Simulation summary

Compound; Space group; Theory; Mean distance from the Ga site to its 6 nearest neighbours [Å]
LuAg2GaO4; C2/m, monoclinic; DFT-PBE; 2.068
YGa5N6; P2/m; DFT-PBEsol; 2.153
Sc2In3GaN6; Cm, monoclinic; DFT-PBE; 2.230
Sc2InGaN4; P2/m, monoclinic; DFT-PBE; 2.235
Ga3As2Sb; P2/m, monoclinic; DFT-r2SCAN; 2.740
Y2Sc2GaN5; Cm, monoclinic; DFT-PBEsol; 2.311
Y6GaAlN8; C2/m, monoclinic; DFT-PBEsol; 2.258
CuGaCl4; P2/m; PBE+D3(BJ); 2.412
GaSbTe3; Cc, monoclinic; DFT-PBE; 3.161
YSc6GaN8; Pm, monoclinic; DFT (LDA); 2.233
Ga2GeSiO7; Cm; DFT-PBEsol; 2.079
Ge2Ga2Te5; Cm, monoclinic; DFT-PBE; 2.949
YSc4GaN6; C2, monoclinic; DFT-PBE; 2.278
Y3Ga2Al3N8; Cm, monoclinic; DFT-PBEsol; 2.199
GaScSi2O7; C2, monoclinic; DFT-PBEsol; 2.004
Sr2GaTaO6; C2/m, monoclinic; DFT-PBE; 2.012